Calculated properties

With r2SCAN+rVV10, we obtain for C22H22CoN4O6 (P-1, no. 2) a volume of 9.8 Å³/atom.
Calculations on Tl2TeSe4 (C2/m, no. 12) with r2SCAN+rVV10 yield a volume of 29.1 Å³/atom.
With r²SCAN, we obtain for Hf4AlN3 (P63/mmc, no. 194) a volume of 13.6 Å³/atom.
Calculations on NpHgMgI6 (P312, no. 149) with r2SCAN+rVV10 yield a volume of 44.2 Å³/atom.
Calculations on IrFe3 (P2/m, no. 10) with r²SCAN yield a volume of 12.8 Å³/atom.
Calculations on Ru3ZrHf2 (P-3m1, no. 164) with r²SCAN yield a volume of 17.0 Å³/atom.
Calculations on PaCaNa2F8 (I-4m2, no. 119) with r²SCAN yield a volume of 13.7 Å³/atom.
With r²SCAN, we obtain for Pt3Pd2Ca (P6/mmm, no. 191) a volume of 18.0 Å³/atom.
With r²SCAN, we obtain for FeYSb2 (P4/nmm, no. 129) a volume of 23.1 Å³/atom.
With r2SCAN+rVV10, we obtain for Sn3SrCs4Br12 (Im-3m, no. 229) a volume of 39.5 Å³/atom.
With r²SCAN, we obtain for BiPd5As (P4/mmm, no. 123) a volume of 17.1 Å³/atom.
With r2SCAN+rVV10, we obtain for Nb3FeTe6 (P6322, no. 182) a volume of 24.6 Å³/atom.